Calculated properties

formula & space group & case & functional & remark & result \\
\hline
an O vacancy with added F near the interface of amorphous HfO2 on amorphous In2O3 & - & 1.0 Å into the amorphous HfO2 from interface 1 & HISS & one site in one model; shallow levels aren't counted & q for E$_{VBM}$ ≤ E$_{F}$ ≤ E$_{CBM}$ in a-In$_{2}$O$_{3}$ 1 e \\
Au2Pb & Fd-3m & r2SCAN structure & PBEsol + Boltzmann transport with a constant mean free path & the same calculation in r2SCAN missed its lab check & Hall carrier concentration n$_{H}$ at 295 K (from the magnitude of the mean R$_{H}$) 0.284 ×10²² cm⁻³; Hall mobility at 295 K normalized to a 1 nm mean free path 5.31 cm²/Vs \\
indium zinc oxide (amorphous, 5 In per 1 Zn) & - & In atom (bonded to 4 O; 2.54 Å from the defect) at interstitial H (charge -1; as a hydroxyl; nearest metals Zn at 2.1 Å, In at 2.5 Å, In at 2.5 Å, In at 2.6 Å and In at 3.2 Å) & HSE06 on r²SCAN geometries & such values missed their lab check, which had only other elements; a learned potential made the glass; it may ionize in a larger cell; metals trap two of the electrons, and in HSE06 such forms are almost never as stable as charge +1 & ¹¹⁵In NQCC (C_Q) -362 MHz \\
OH-terminated amorphous Al$_{2}$O$_{3}$ (7.2 OH nm⁻²) & - & reaction MeSH → SMe* + H* (by S-H scission; MeSH = methanethiol), 1.11 nm² supercell, gas pressure 10 Pa & transition-state theory on r²SCAN+rVV10 & this method missed its lab check on sticking probabilities; one patch of a glass that a learned potential made; the slab has a lower form; with estimated vibrations & log10(ν / s⁻¹) of the reaction out of the adsorbed state at 250 °C 13.7; log10(k/s⁻¹) from the adsorbed state at 250 °C 6.2 \\
bare TiN(100) & - & reaction iPrOH → C3H7O* + H* (by C-H scission, on the surface's metal atoms; iPrOH = isopropanol), 1.16 nm² cell & rev-vdW-DF2//r²SCAN+rVV10 & r2SCAN+rVV10 missed its lab check on barriers; its electronic state is in doubt & barrier height measured from the adsorbed state 1.83 eV \\
H-passivated Si(001)-2×1 & - & band of the bend of GeH bonded to Ge and two Si (4 modes per cell) at the reacting site after the step H* + H* → H2(g) (with one atom from each of two neighbouring top atoms that aren't dimerised (GeH-H and GeH-H); each site atom also has an outer H), slab model with a cell area of 2.4 nm² & r²SCAN+rVV10 & the product may have lower forms & harmonic frequency ω of the band's lowest-frequency mode 540 cm⁻¹; harmonic frequency ω of the band's highest-frequency mode 575 cm⁻¹ \\
polar Pca2₁ HfO$_{2}$ with cation-site Ta and anion-site N fractions of 12.5% and 6.25% respectively & - & mechanically free, single Hf$_{28}$Ta$_{4}$O$_{60}$N$_{4}$ SQS, monodomain, long axis as 1, polarization as 3, sign of P taken from the fluorite reference & DFT (PBEsol) & not checked against measurements & 33 component of the piezoelectric stress tensor e -1.14 C/m2; 31 component of the piezoelectric stress tensor e -1.74 C/m2; 32 component of the piezoelectric stress tensor e -1.44 C/m2; 15 component of the piezoelectric stress tensor e -0.32 C/m2; 24 component of the piezoelectric stress tensor e 0.72 C/m2 \\
rutile TiO2 & - & (111) film strained 25% of the way to the lattice of WO2, space group C2/c, the ideal rutile cell's axes a ≤ b & DFT (PBEsol) & not checked against measurements & a-axis length 4.631 Å; cell parameter along the b axis 4.631 Å; c 2.932 Å; volume per f.u. 31.44 Å³; largest absolute difference between a cell angle and 90° 0.9 deg \\
antipolar orthorhombic (Pbca) Hf0.5Zr0.5O2 with Ge on 6.25% of the cation sites & - & clamped to the polar phase's (001) plane at 0% biaxial strain, in its own lowest orientation, one quasi-random Hf15Zr15Ge2O64 cell & r²SCAN+rVV10 & - & mean q$_{B}$(Ge) 2.49 e; mean q$_{B}$(Hf) 2.73 e; mean q$_{B}$(Zr) 2.69 e; mean q$_{B}$(O) -1.35 e \\
indium gallium oxide (amorphous, 3 In per 1 Ga) & - & O atom (bonded to 1 In and 2 Ga; 3.18 Å from the defect) at an O vacancy holding one H (charge +1; as H on metal; the missing O was bonded to 3 In and 1 Ga; nearest metals In at 2.1 Å, In at 2.4 Å, In at 2.5 Å, Ga at 3.2 Å and Ga at 3.4 Å) & LAK on r²SCAN geometries & such values missed their lab check; a learned potential made the glass; includes a lasting rearrangement of the glass & ¹⁷O QCC (C_Q) 5.20 MHz \\
atomic O adsorbed on hydroxylated β-Ga2O3(010), with 5.8 terminal OH and 5.8 bridging OH per nm² & - & coverage 0.73 per nm², reacted: O2H (with OH from the surface, on Ga) & ωB97M-V//r²SCAN+rVV10 & not checked against measurements; other products may be lower & energy of reactive adsorption from the gas phase, negative for exothermic adsorption -1.85 eV \\
magnesium- and tin-codoped wurtzite GaN, with 25% and 25% of cation sites occupied, respectively & - & unstressed, disorder represented by a single Ga$_{24}$Mg$_{12}$Sn$_{12}$N$_{48}$ quasirandom cell & r²SCAN+rVV10 & this method missed its lab check & high-frequency dielectric constant perpendicular to the c axis 5.87; optical dielectric constant along the c-axis 6.11 \\
(0001) surface of LaF$_{3}$ & - & ligand transfer F* + In(CH3)3 → CH3* + InF(CH3)2, which hands CH3 to a top La atom (originally bonded to 9 F), in-plane supercell area: 1.33 nm2 & r²SCAN+rVV10 & - & new carbon–lanthanum bond length in the product 2.71 Å \\
zinc-blende gallium(III) arsenide & F-43m, No. 216 & P replacing Ga, neutral charge state & HSE06 (partly with r²SCAN force constants) + T-matrix and Boltzmann transport & the same calculation in r2SCAN missed its lab check; from a small supercell, whose images affect the defect strongly; the force constants are rough & κ$_{L}$ at 300 K with 1 × 10¹⁷ defects/cm³ 45.7 W/(m K); κ$_{lat}$(300 K) at a defect concentration of 1×10¹⁸ cm⁻³ 42.4 W/(m K); lattice thermal conductivity (LTC) with 1 × 10^19 defects/cm^3 at T = 300 K 31.7 W/(m K); phononic thermal conductivity at 300 K with 1 × 10²⁰ defects per cubic centimeter 16.3 W/(m K); κ$_{L}$ at 300 K with 1 × 10²¹ defects/cm³ 4.94 W/(m K) \\
dissociative attachment of a free electron to RuOF (gas phase, products RuO⁻ and F) & - & - & PBE0-D3(BJ)//ωB97X-D3(BJ) & not checked against measurements; a ground state's spin is unsure & minimum energy thermochemically required for the reaction at 0 K 3.23 eV \\
hydroxylated wurtzite ZnO(0001), with 5.6 bridging OH per nm² & - & surface Zn atom (bonded to 4 O, and to Cl of the adsorbate; 1.0 Å below the adsorbate-free surface's top heavy atom) beside the adsorbed product of the step O-H* + MoO2Cl2 → O-MoO2Cl* + HCl, coverage 0.92 per nm² & HSE06 ΔSCF on r²SCAN+rVV10 geometries & its lab check passed, but had no case like this; the slab has an unscreened polarization field; the slab's own field lowers the top's lines by roughly 0.2 eV against the substrate's; the product may have lower forms & ΔE$_{B}$(Zn 2p3/2) relative to the substrate line 0.44 eV \\
amorphous In-Ga-Zn oxide (In:Ga:Zn = 3:2:1) & - & O atom (bonded to 2 Ga and 2 Zn; 2.93 Å from the defect) at interstitial H (charge -1; as a hydroxyl; nearest metals Ga at 2.3 Å, Zn at 2.5 Å, Ga at 2.6 Å, In at 2.8 Å and In at 2.8 Å) & r2SCAN meta-GGA & such values missed their lab check; a learned potential made the glass; metals trap two of the electrons, and in HSE06 such forms are almost never as stable as charge +1; includes a lasting rearrangement of the glass & ¹⁷O QCC (C_Q) 2.61 MHz; asymmetry η$_{Q}$ of the quadrupole coupling tensor 0.15 \\
a-HfO$_{2}$/a-InGaZn$_{4}$O$_{7}$ interface with a nearby oxygen vacancy & - & 4.3 Å deep in a-HfO$_{2}$ from interface 1, bonded to 3 Hf, for E$_{F}$ at the valence band edge of a-InGaZn$_{4}$O$_{7}$ and O$_{2}$ molecules as the reservoir & r2SCAN meta-GGA & one site in one model; not converged with the cell's size; a lower structure may be missing; not checked against measurements & ΔE$_{f}$, charge state +2 -0.18 eV \\
W_6 cluster supported on a MoS$_{2}$ monolayer & - & most stable flat-lying geometry & r²SCAN+rVV10 & - & minimum intra-cluster W-W bond length 2.26 Å; shortest interatomic distance to S in the surface 2.37 Å; net Bader charge of the cluster 1.67 e; net Hirshfeld spin moment of the cluster 0.5 μ_B; adhesion energy of the cluster to the support, without cluster relaxation energy (positive = attractive) 6.36 eV \\
layer of adsorbed SiH on Si-terminated ZrSi$_{2}$(021) (lattice parameters c < a < b) & - & periodic surface cell of 0.92 square nanometres & RPBE//rev-vdW-DF2 & not checked against measurements; the surface itself rearranges & mean energy of formation per adsorbate from SiH$_{4}$(g) and H$_{2}$(g) at 13.1 per nm² 0.11 eV; mean energy of formation per adsorbate from SiH$_{4}$(g) and H$_{2}$(g) at 14.2 per nm² 0.23 eV \\
Co on Pt's site in free-standing monolayer 1T-PtS2 & - & - & HSE06 hybrid DFT & a hybrid suits the metal reservoir poorly; a lower bound, as the guest's own compounds aren't counted; not checked against measurements & E^f[D^0] at the Pt-rich limit, with hcp Co as the Co reservoir 0.96 eV; E^f[D^0] at the S-rich limit, with hcp Co as the Co reservoir -0.47 eV \\
cyclo[C(CH$_{2}$CH$_{3}$)(SiCl)CHCHCHCH] adsorbate on the Ni-terminated δ-Ni$_{2}$Si(100) facet (axes b < a < c) & - & - & rev-vdW-DF2 & - & shortest Si–Ni bond length between adsorbate and surface 2.31 Å; shortest Si(adsorbate)–Si(surface) bond length 2.65 Å; shortest C–Ni bond length between adsorbate and surface 2.07 Å; r$_{max}$(C–C), adsorbate-internal bonds 1.55 Å; d_C–Si of the adsorbed species 1.95 Å; d_Si–Cl of the adsorbed species 2.15 Å \\
one copper adatom on a 1×1 commensurate tantalum overlayer two atomic layers thick on Mo(110) & - & - & r²SCAN+rVV10 & not checked against measurements; the added element's arrangement is assumed & hopping diffusion barrier E$_{hop}$ along the lowest-barrier direction 0.298 eV \\
P21/c monoclinic Hf$_{0.5}$Zr$_{0.5}$O$_{2}$ with 6.25% La and 6.25% Y cation-site substitution and 3.12% compensating O-site vacancies & - & unstressed, disorder represented by a single Hf$_{14}$Zr$_{14}$La$_{2}$Y$_{2}$O$_{62}$ quasirandom cell & r²SCAN+rVV10 & - & ECN of Y 6.4; average bond distance of Y to its bonded neighbors 2.267 Å; ECN of O 3.3; average bond distance of O to its bonded neighbors 2.142 Å \\
amorphous In-Ga-Zn oxide (In:Ga:Zn = 3:1:1) & - & O atom (bonded to 3 In and 1 Zn at 2.07 to 2.20 Å), defect-free, quenched sample 2 & r²SCAN with semicore states & such values missed their lab check; a learned potential made the glass & ¹⁷O QCC (C_Q) 2.44 MHz \\
AlMe3 adsorbed on amorphous Si3N4 with 4.3 F and 4.3 NH per nm² & - & non-dissociative adsorption, θ = 0.86 nm⁻² & r²SCAN+rVV10 & one small patch, and a learned potential made the glass; the surface is metastable, as it has a lower form & shortest bond from adsorbate Al to surface N 2.09 Å; largest change in Al–C bond distance upon adsorption 0.029 Å \\
wurtzite GaN with Ca on 12.5% of the cation sites and Si on 12.5% of the cation sites & - & stress-free, one quasi-random Ga36Ca6Si6N48 cell & r2SCAN meta-GGA & the same calculation in r2SCAN+rVV10 missed its lab check & high-frequency dielectric constant perpendicular to the c axis 5.35; optical dielectric constant along the c-axis 5.45 \\
three-coordinated Si defect (2 × Si, 1 × O neighbors) near the interface of Si(001) with Al$_{2}$O$_{3}$ & - & 0.6 Å into the Si from interface 2, the lower (001) face of Si against Al2O3, total charge 0, reaction: Si• + H2 → Si-H + H & HSE06 + transition-state theory with a kT/h prefactor & one path at one site in one model; the released atom ends up bonded, not free; this method missed its lab check & log10 of the ZPE-corrected forward rate constant in s⁻¹ at 125 °C 3.1; log10 of the ZPE-corrected forward rate constant in s⁻¹ at 400 °C 7.3 \\
amorphous Ga-Zn oxide (Ga:Zn = 1:5) & - & Ga atom (bonded to 4 O; 2.73 Å from the defect) at interstitial H (charge +1; as a hydroxyl; nearest metals Ga at 2.3 Å, Zn at 2.6 Å, Ga at 2.7 Å, Zn at 2.9 Å and Zn at 3.1 Å) & HSE06 on r²SCAN geometries & such values missed their lab check; a learned potential made the glass & C_Q (e²qQ/h) of ⁷¹Ga 13.5 MHz \\
reaction 13/3 TiSi2(s) + Ti(N(CH3)2)3Cp(g) → 26/3 SiC(s) + 7/3 TiC(s) + 3 TiN(s) + 23/2 H2(g) & - & - & rev-vdW-DF2 & this method missed its lab check, putting depositions too far uphill & reaction energy without zero-point or thermal corrections -9.27 eV; Gibbs free energy of reaction at 200 °C and 1 bar partial pressure of each gas -16.82 eV; Gibbs free energy of reaction at 300 °C and 1 bar partial pressure of each gas -17.86 eV; Gibbs free energy of reaction at 400 °C and 1 bar partial pressure of each gas -18.92 eV \\
ruthenium metal (Ru) & P6$_{3}$/mmc, No. 194 & substitutional Al solute on the Ru site at the (0001) deformation fault (I2) & r2SCAN meta-GGA & - & d$_{min}$(Al–X) at the site nearest the fault plane, X = any neighboring atom 2.706 Å; QTAIM charge of Al at a site remote from the fault 2.05 e; Al nearest-neighbour distance far from the fault plane 2.663 Å; relaxation volume at a bulk-like site far from the fault plane 0.7 Å³ \\
3C-silicon carbide & - & H replacing C, +1 charge state, H relaxes to an interstitial-like position next to the vacated site, phonon scattering by free carriers not included & r²SCAN + T-matrix and Boltzmann transport & this method missed its lab check on dopants that give free carriers; the defect's scattering is probably a little low; may not be converged in the phonon mesh & defect concentration giving Δκ$_{L}$/κ$_{L}$,0 = −10% at 300 K 2.5e+18 cm⁻³; defect concentration giving Δκ$_{L}$/κ$_{L}$,0 = −50% at 300 K 4.3e+19 cm⁻³ \\